| Crystal | Symmetry | Case | Functional | Remark | Result |
|---|---|---|---|---|---|
| alpha-quartz SiO2 | P3221 | Mg on Si's site, charge -2 | DFT (r2SCAN) | such values missed their lab check | O 1s ΔBE (initial state, defective minus perfect crystal, 4-atom average at 1.9 Å from the defect center) -4.05 eV; initial-state O 1s core-level binding energy shift relative to the pristine crystal, averaged over 2 atoms at 3.5 Å from the defect center (lower value of 2 inequivalent site types at that distance) -1.78 eV; O 1s BE shift vs. defect-free bulk in the initial-state approximation (single atom 3.5 Å from the defect centre, higher-valued of 2 environments at this distance) -1.47 eV; initial-state O 1s core-level binding energy shift relative to the pristine crystal, averaged over 2 atoms at 3.6 Å from the defect center (lower value of 2 inequivalent site types at that distance) -1.76 eV; O 1s BE shift vs. defect-free bulk in the initial-state approximation (single atom 3.6 Å from the defect centre, higher-valued of 2 environments at this distance) -1.45 eV; initial-state shift in O 1s core-electron binding energy (ΔCEBE) from its perfect-crystal value, for a single atom 4.0 Å from the defect center -1.35 eV |
| monoclinic hafnia | P21/c | missing O atom, charge state 0, at the O site coordinated by 4 Hf at 2.14–2.25 Å | DFT (r2SCAN) | such values missed their lab check | initial-state shift in O 1s core-electron binding energy (ΔCEBE) from its perfect-crystal value, for a single atom 3.3 Å from the defect center -0.01 eV; initial-state O 1s core-level binding energy shift relative to the pristine crystal, averaged over 2 atoms at 3.6 Å from the defect center (lower value of 2 inequivalent site types at that distance) -0.04 eV; O 1s BE shift vs. defect-free bulk in the initial-state approximation (single atom 3.6 Å from the defect centre, higher-valued of 2 environments at this distance) 0.02 eV |